DFT results

compound	space group	case	method	calculated Eg^dir [eV]	expt.
ordered SrSe₀.₈Te₀.₂	Immm	uniaxially strained by +3.6% along [001], zero transverse strain	DFT-LDA	1.995	-
NaSnCl₃	Cmc2₁	-	HSE06 hybrid DFT	3.603	-
ordered In₀.₅Al₀.₅P₀.₅As₀.₅	Pmm2	-	GW (G0W0@HSE06)	1.896	-
ordered MgGe₂TeS₀.₅Se₁.₅	Cm	-	DFT-LDA	0.306	-
CuPt-ordered InGaP2	R3m	+3% biaxial strain in the (10-10) plane	PBEsol+D3(BJ)	0.290	unstrained Ga0.5In0.5P (CuPt-ordered, R3m): band gap 1.85 eV (298 K, ordered alloy, smallest gap observed)
SrSc₂O₄	C2/m	-	mTASK	5.488	-
SrCaAuSb	F-43m	keeping the SrCaAuBi lattice	PBE0	1.196	-
Mg6SSe2Te3	Pm	-1.2% biaxial strain in the (100) plane	PBE0	3.472	-